Computed values

r²SCAN on r²SCAN+rVV10 geometries gives a C atom (bonded to 3 H and C) of intact adsorbed EtCOOH on bare NiAl(110) (coverage 1.08 per nm²) a ground-state QTAIM charge of C of -0.02 e.

r²SCAN on r²SCAN+rVV10 geometries predicts that a C atom (in a molecule with no bond to the surface; bonded to 3 H and C; one of 3 alike) of intact adsorbed NEt3 on amorphous SiO2 with 4.1 OH per nm² (coverage 0.69 per nm²) (remark: one small patch, and a learned potential made the glass; the surface is metastable, as it has a lower form; at best metastable, as a reacted form is lower) has a ground-state QTAIM charge of C of 0.03 e, a Bader charge on C in the core-hole state, including the charge of the hole of -1.12 e and an adsorbate Bader electron gain in the core-hole state (overstates charge transfer) of 0.05.

r²SCAN on r²SCAN+rVV10 geometries gives a C atom (bonded to H, 2 C and Ru, and to 2 Ru of the surface) of intact adsorbed (benzene)(1,3-cyclohexadiene)ruthenium on Ru(0001) (clean surface) (surface coverage 0.99 nm⁻²) (remark: partly dissociated, with a bond stretched by over 18%; at best metastable, as a reacted form is lower) a ground-state QTAIM charge of C of -0.23 e, a Bader charge on C in the core-hole state, including the charge of the hole of -1.09 e and an adsorbate Bader electron gain in the core-hole state (overstates charge transfer) of 0.92.

r²SCAN on r²SCAN+rVV10 geometries gives a C atom (in C6H14NSi; bonded to 3 H and C; one of 4 alike) of reacted SiH3(NiPr2) (split into C6H14NSi (on Rh) and 3 × H (on Rh)) on Rh(111) (clean surface) (surface coverage 1.01 nm⁻²) (remark: other products may be lower; the hole is probably overscreened in this small cell; a charge-transfer final state, so the main line may lie higher) a Bader charge on C in the core-hole state, including the charge of the hole of -1.11 e and an adsorbate Bader electron gain in the core-hole state (overstates charge transfer) of 0.46.

r²SCAN on r²SCAN+rVV10 geometries predicts that a C atom (bonded to 3 H and Si; C-Si 1.90 Å) of intact adsorbed SiMe4 on O-covered Ir(111) (0.25 ML, fcc sites, 2×2) (surface coverage 0.98 nm⁻²) has a ground-state QTAIM charge of C of -0.74 e, a Bader charge on C in the core-hole state, including the charge of the hole of -1.44 e and an adsorbate Bader electron gain in the core-hole state (overstates charge transfer) of 0.36.

r²SCAN predicts that hexagonal carborundum (SiC) (space group P63mc) (4H in Ramsdell notation) has a Bader charge of C (on the site beside 4 Si) of -2.75 e and a Bader charge of Si (on the site beside 4 C) of 2.75 e.

r²SCAN on r²SCAN+rVV10 geometries gives a C atom (in C5MoO5; bonded to O and Mo; one of 2 alike) of reacted Mo(CO)6 (split into C5MoO5 (on Al and Ru) and CO (on Al and Ru)) on bare RuAl(110) surface (surface coverage 1.00 nm⁻²) (remark: other products may be lower) a ground-state QTAIM charge of C of 0.95 e, a Bader charge on C in the core-hole state, including the charge of the hole of 0.35 e and an adsorbate Bader electron gain in the core-hole state (overstates charge transfer) of 0.93.

r²SCAN on r²SCAN+rVV10 geometries gives a C atom (bonded to 3 C) of gaseous 1-methylcyclopentadiene (MeCpH) (isolated-molecule calculation) a ground-state QTAIM charge of C of -0.14 e and a Bader charge on C in the core-hole state, including the charge of the hole of -1.16 e.

r²SCAN on r²SCAN+rVV10 geometries predicts that a C atom (bonded to 3 H and O; one of 4 alike) of intact adsorbed Hf(OMe)4 on W(110) (clean surface) (surface coverage 0.88 nm⁻²) has a ground-state QTAIM charge of C of 0.45 e, a Bader charge on C in the core-hole state, including the charge of the hole of -0.62 e, an adsorbate Bader electron gain in the core-hole state (overstates charge transfer) of 0.53 and a range of initial-state C 1s core-level shifts among like atoms (max − min) of 0.44 eV.

r²SCAN on r²SCAN+rVV10 geometries predicts that a C atom (in C3H8N; bonded to 3 H and N) of the adsorbed product of the step Hf(NEtMe)4 → Hf(NEtMe)3* + NEtMe* on HfO2(-111) (monoclinic, clean surface) (surface coverage 0.76 nm⁻²) (remark: the product may have lower forms) has a ground-state QTAIM charge of C of 0.39 e, a Bader charge on C in the core-hole state, including the charge of the hole of -0.74 e and an adsorbate Bader electron gain in the core-hole state (overstates charge transfer) of 0.20.

r²SCAN on r²SCAN+rVV10 geometries predicts that a C atom (bonded to O and Co, and to Si of the surface) of intact adsorbed Co(CO)3(NO) on Si(100)-p(2×2) (clean, buckled dimers) (surface coverage 0.85 nm⁻²) has a ground-state QTAIM charge of C of 0.48 e.

r²SCAN on r²SCAN+rVV10 geometries gives a C atom (bonded to H and 2 C, and to Al of the surface) of intact adsorbed pyrrole on bare (0001) surface of α-Al2O3 (surface coverage 0.73 nm⁻²) a ground-state QTAIM charge of C of -0.26 e, a Bader charge on C in the core-hole state, including the charge of the hole of -1.36 e and an adsorbate Bader electron gain in the core-hole state (overstates charge transfer) of 0.12.